- CuBC4N4 in P-43m, Al substituting for B, 1 in 4: DFT-PBEsol theoretical widest gap near the Fermi level 3.097 eV, theoretical gap between filled and empty levels 3.097 eV